We ran rev-vdW-DF2 on the reaction Rh(Me-amd)(CO)2* → Rh(Me-amd)(CO)* + CO* on Rh(111) precovered with 15.9 Zn per nm² (1.57 nm² cell, Me-amd: N,N'-dimethylacetamidinate) (remark: the barrier may be too high, as the path starts above the reactants' lowest state) and found that its stretched Rh-C bond length in the TS geometry (bond breaking) is 2.87 Å, its TS imaginary mode frequency with a frozen slab (absolute value) is 61 cm^-1, its net Bader charge of the adsorbate at the transition state is -0.68 e and its ZPVE correction to the forward barrier height is -0.05 eV.